Calculated properties

Calculations on a Ga atom (bonded to 4 O; 3.16 Å from the defect) at an O vacancy holding one H (charge +1; as H on metal; the missing O was bonded to 2 Ga and 1 Zn; nearest metals Ga at 1.8 Å, Zn at 2.1 Å, Ga at 2.7 Å, Ga at 3.6 Å and Ga at 3.6 Å) in amorphous GaZnO_x (Ga/Zn = 2/1) with r2SCAN meta-GGA (remark: not checked against measurements; a learned potential made the glass; without the cell's charged background, about 0.2 eV higher per unit of positive charge; with the core hole its sign may differ) yield an initial-state Ga 1s core-level binding energy shift relative to the Ga average in the defect-free film of 0.51 eV and a ΔE<sub>B</sub>(Ga 1s, initial state) with respect to the same site in the defect-free cell of 0.36 eV.
Calculations on a Ga atom (bonded to 4 O; 3.29 Å from the defect) at an O vacancy holding one H (charge +1; as H on metal; the missing O was bonded to 2 Ga and 1 Zn; nearest metals Ga at 2.0 Å, Ga at 2.0 Å, Zn at 2.6 Å, Ga at 3.1 Å and Ga at 3.3 Å) in amorphous GaZnO_x (Ga/Zn = 5/1) with r2SCAN meta-GGA (remark: not checked against measurements; a learned potential made the glass; without the cell's charged background, about 0.2 eV higher per unit of positive charge; with the core hole its sign may differ) yield an initial-state Ga 1s core-level binding energy shift relative to the Ga average in the defect-free film of 0.43 eV and a ΔE<sub>B</sub>(Ga 1s, initial state) with respect to the same site in the defect-free cell of 0.19 eV.
Calculations on a Ga atom (bonded to 5 O; to 4 O without the defect; 3.43 Å from the defect) at an O vacancy (charge +2; the missing O was bonded to 3 Ga; nearest metals Ga at 1.9 Å, Ga at 1.9 Å, Ga at 2.0 Å, Ga at 3.1 Å and Ga at 3.2 Å) in amorphous form of Ga<sub>2</sub>O<sub>3</sub> with r2SCAN meta-GGA (remark: not checked against measurements; a learned potential made the glass; without the cell's charged background, about 0.2 eV higher per unit of positive charge; with the core hole its sign may differ) yield an initial-state Ga 1s core-level binding energy shift relative to the Ga average in the defect-free film of 0.01 eV and a ΔE<sub>B</sub>(Ga 1s, initial state) with respect to the same site in the defect-free cell of 0.17 eV.